First-principles data

At the DFT-r2SCAN level, HfTa2Co2CuInSnGe (P3m1) shows a D_calc of 11.02 g cm⁻³ and a cohesive energy (E_coh) of 5.28 eV/atom.

According to r2SCAN+rVV10, CsGd₂AlTa₂O₁₀ (P2₁/c, monoclinic) has a K_0 of 101 GPa.

At the r2SCAN+rVV10 level, the (02-21) surface of LaBN2 (R-3c) shows a surface formation energy of 1.60 J/m^2.

According to DFT-r2SCAN, YCu₄Al₈ (I4/mmm, tetragonal) has a heat of formation of -0.34 eV/atom.

According to DFT-PBEsol, Y2AlSi (P21/m) has a K_0 of 80 GPa.

According to DFT-r2SCAN, the (103) surface of NaZn₂AlTe₄ (I4̄, tetragonal) has a surface formation energy of 0.31 J/m^2.

According to HSEsol, Li₂Mg₃SnP₄ (I4̄2m, tetragonal) has a heat of formation of -0.64 eV/atom.

At the RPBE level, the (001) surface of CoPt (P4/nmm) (slab: large) shows a RPBE adsorption energy of H of -0.30 eV, a CO adsorption energy using the revised PBE functional of Hammer, Hansen and Nørskov of -1.32 eV and a DFT-RPBE adsorption energy of atomic hydrogen minus that of CO of 1.02 eV.